Computed values

crystal	symmetry	functional	elastic modulus C44 [GPa]
rock-salt LaSb	Fm-3m	GGA-PBEsol	18.14